Computed values

With PET-MAD-S 1.6 (machine-learned potential), we obtain for K<sub>3</sub>BAs<sub>2</sub> (space group C2/c) a ΔH<sub>f</sub> of -0.52 eV per atom.
Calculations on Y2WMoSi2C (space group Cm) with DFT-r2SCAN yield an a-axis lattice constant of 11.07 angstrom, a lattice parameter b of 3.833 angstrom, a c-axis length of 7.130 angstrom, a mass density of 7.094 g/cc, a mean nearest-neighbor separation of 2.305 angstrom and a β (conventional cell) of 125.6 degrees.
Calculations on SiO2 (space group P6322) (-2% uniaxial strain along [1-100]) with DFT-HSE06 (remark: doubtful) yield a directionally averaged hole effective mass (harmonic mean) of 1.608 m0.
Calculations on Fe2InGa3Se8 (space group C2) (no spin) with WC (remark: doubtful: it includes the strain energy of another functional's geometry) yield a ΔE relative to the FM-initialized calculation of 1314 meV per Fe atom.